DFT results

compound	symmetry	system	functional	remark	result
Ag3Cu2	P4/nmm	-	HSE12	-	DOS within ~0.2 eV of EF 0.239 states/eV per atom
BaGa3Al	I4mm	-	r2SCAN meta-GGA	-	DOS within ~0.2 eV of EF 0.260 states/eV per atom
TaFeGe	P63mc	(11-20) surface, 8.1 Å film	r2SCAN meta-GGA	-	DOS within ~0.2 eV of EF 0.536 states/eV per atom; spin polarization near EF -11.35 %; maximum local spin moment 2.950 μB
tetragonal CoNi2Ga3	P4/mmm	-	HSEsol	-	DOS within ~0.2 eV of EF 0.267 states/eV per atom
Ca4Au2Ge	R-3m	-	MGGAC	-	DOS within ~0.2 eV of EF 0.261 states/eV per atom
rhombohedral TaNb2Co9	R-3m	(0001) slab, thickness t = 12.3 Å	HSE06 hybrid DFT	-	DOS within ~0.2 eV of EF 0.290 states/eV per atom; spin polarization near EF -6.92 %; maximum local spin moment 1.783 μB
rhombohedral Cr2ZnC	R-3m	-	N12	-	DOS within ~0.2 eV of EF 1.022 states/eV per atom; average vF 2.303 10⁵ m/s
tetragonal ZrVAg	P4/nmm	-	DFT (PBEsol)	-	DOS within ~0.2 eV of EF 0.848 states/eV per atom; VRH shear modulus G 34.44 GPa; Hill Young's modulus EH 94.72 GPa; c11 180.5 GPa; c12 96.35 GPa; c13 106.7 GPa
Ti4C2AsP	P-6m2	(11-20) surface, 4.7 Å film	DFT (PBEsol)	doubtful	DOS within ~0.2 eV of EF 0.511 states/eV per atom
Au5AgZn4	P4/mmm	(110) surface, 8.6 Å film	N12	-	DOS within ~0.2 eV of EF 0.293 states/eV per atom
tetragonal In5PAs4	I4/mmm	-	DFT (PBEsol)	-	DOS within ~0.2 eV of EF 0.536 states/eV per atom; VRH shear modulus G 33.51 GPa; Hill Young's modulus EH 87.26 GPa; c11 120.7 GPa; c12 66.88 GPa; c13 32.31 GPa
orthorhombic Rh2InP	Pmmn	(100) slab, thickness t = 7.1 Å	DFT (PBEsol)	-	DOS within ~0.2 eV of EF 0.397 states/eV per atom
cubic MgRuNiAl	F-43m	(110) slab, thickness t = 12.6 Å	DFT (PBEsol)	doubtful	DOS within ~0.2 eV of EF 0.681 states/eV per atom
rhombohedral Ru5Ni2	R-3m	(0001) slab, thickness t = 14.8 Å	DFT (PBEsol)	-	DOS within ~0.2 eV of EF 1.408 states/eV per atom
monoclinic Nb6CP2	C2/m	(110) slab, thickness t = 6.3 Å	HSEsol	-	DOS within ~0.2 eV of EF 0.447 states/eV per atom
MgAu2Ga	P63/mmc	-	vdW-DF-cx	-	DOS within ~0.2 eV of EF 0.216 states/eV per atom
orthorhombic Hf2PdSi2	Immm	-	DFT-LDA	-	DOS within ~0.2 eV of EF 0.555 states/eV per atom
PtTe5	Cmmm	(100) surface, 4.1 Å film	r2SCAN meta-GGA	doubtful	DOS within ~0.2 eV of EF 0.595 states/eV per atom
monoclinic HfTiSSe3	Pm	atomically thin sheet, 1-layer slab	DFT-LDA	-	DOS within ~0.2 eV of EF 0.178 states/eV per atom
tetragonal RhPdBi4	P4/mmm	(101) slab, thickness t = 11.6 Å	r2SCAN meta-GGA	doubtful: the k-mesh, or the interpolation on it, may be too coarse	DOS within ~0.2 eV of EF 0.467 states/eV per atom
tetragonal Ti4Mo	I4/m	-	SCAN+rVV10	-	DOS within ~0.2 eV of EF 1.512 states/eV per atom
Ti4AlSb	-	(110)-oriented slab, ~10 Å thick, indexed on the ordered crystal's axes	DFT (PBEsol)	-	DOS within ~0.2 eV of EF 1.321 states/eV per atom
monoclinic Sc4AsTe4	C2/m	-	r²SCAN+SOC	-	DOS within ~0.2 eV of EF 0.335 states/eV per atom
ZrSi2-type HfGe2	-	(110) slab, thickness t = 14.7 Å	DFT (PBEsol)	-	DOS within ~0.2 eV of EF 0.335 states/eV per atom